## MgHfAs2 in #166
DFT (r2SCAN) results
remark: metallic, and in good metals electrons carry most of the heat
bulk over shear modulus: 1.70
longitudinal sound speed: 4.62 km/s
transverse sound speed: 2.65 km/s
mean sound speed: 2.94 km/s
Debye temperature: 320 K
minimum lattice thermal conductivity: 0.74 W/(m K)

## LaAlO3 in Cmcm
DFT (r2SCAN) results
bulk over shear modulus: 2.03
longitudinal sound speed: 6.43 km/s
transverse sound speed: 3.51 km/s
mean sound speed: 3.92 km/s
Debye temperature: 475 K
minimum lattice thermal conductivity: 1.2 W/(m K)

## Mg3Cu2 in P4/mbm
DFT (r2SCAN) results
remark: metallic, and in good metals electrons carry most of the heat
bulk over shear modulus: 1.70
longitudinal sound speed: 5.41 km/s
transverse sound speed: 3.10 km/s
mean sound speed: 3.45 km/s
Debye temperature: 400 K
minimum lattice thermal conductivity: 0.98 W/(m K)

## Y2HfPt9 in #123
DFT (r2SCAN) results
remark: metallic, and in good metals electrons carry most of the heat
bulk over shear modulus: 2.34
longitudinal sound speed: 4.28 km/s
transverse sound speed: 2.23 km/s
mean sound speed: 2.50 km/s
Debye temperature: 290 K
minimum lattice thermal conductivity: 0.74 W/(m K)

## YAgZn in #12
DFT (r2SCAN) results
remark: metallic, and in good metals electrons carry most of the heat
bulk over shear modulus: 3.52
longitudinal sound speed: 3.89 km/s
transverse sound speed: 1.77 km/s
mean sound speed: 1.99 km/s
Debye temperature: 216 K
minimum lattice thermal conductivity: 0.55 W/(m K)

## cubic perovskite silver niobium oxide
DFT (r2SCAN) results
bulk over shear modulus: 2.30
longitudinal sound speed: 7.11 km/s
transverse sound speed: 3.73 km/s
mean sound speed: 4.17 km/s
Debye temperature: 536 K
minimum lattice thermal conductivity: 1.5 W/(m K)

## CrN in I41md
DFT (r2SCAN) results
remark: metallic, and in good metals electrons carry most of the heat
bulk over shear modulus: 1.09
longitudinal sound speed: 8.78 km/s
transverse sound speed: 5.64 km/s
mean sound speed: 6.19 km/s
Debye temperature: 913 K
minimum lattice thermal conductivity: 2.7 W/(m K)

## C18H20MnN4O8 in #2
r2SCAN+rVV10 results
bulk over shear modulus: 2.85
longitudinal sound speed: 4.31 km/s
transverse sound speed: 2.11 km/s
mean sound speed: 2.37 km/s
Debye temperature: 338 K
minimum lattice thermal conductivity: 1.1 W/(m K)